Computed values

non-crystalline SiO2 with 4.1 surface OH groups per square nanometer, reaction O-H* + Ru(EtCp)(dmpd) → O-Ru(dmpd)* + EtCpH (Ru(EtCp)(dmpd) = (2,4-dimethylpentadienyl)(ethylcyclopentadienyl)ruthenium), 1.45 nm² cell
functional: HSE06-D3(BJ)//r²SCAN+rVV10
remark: r2SCAN+rVV10 missed its lab check on barriers; an approximate top, which may be no true saddle; one patch of a glass that a learned potential made; the saddle may be that of another motion; the slab has a lower form
Ea from the adsorbed state: 1.70 eV
ΔETS (vs. separated reactants): 0.35 eV

amorphous Si3N4 with 4.3 NH2 and 4.3 NH per nm², reaction ZrCl4 → ZrCl3* + Cl*, 1.16 nm² cell
functional: r²SCAN+rVV10
remark: this method missed its lab check on barriers; its edge-sharing tetrahedra may be unusually reactive; one patch of a glass that a learned potential made; the slab has a lower form
Ea from the adsorbed state: 1.32 eV
ΔETS (vs. separated reactants): -0.76 eV